Computed values

Hf2CoCuGe2 [P3m1] / PBEsol / energy of formation -0.65 eV per atom
MgPdGa, (10-10) film, about 8 Å thick (on the ordered crystal's own axes), with Y for the outermost Ga / r2SCAN / work function 3.47 eV
platinum silver selenide Pt$_2$AgSe$_4$ [P2/m, No. 10], bromine replacing selenium (next to 1 Ag and 3 Pt), on 1 of 16 sublattice sites / LDA / theoretical gap between filled and empty levels 0.000 eV
CoPtNiAl intermetallic [R3m, No. 160], (11$\bar{2}$0) slab, film thickness 5.4 Å / MACE-MPA-0 (machine-learned potential) / surface energy 1.66 J/m²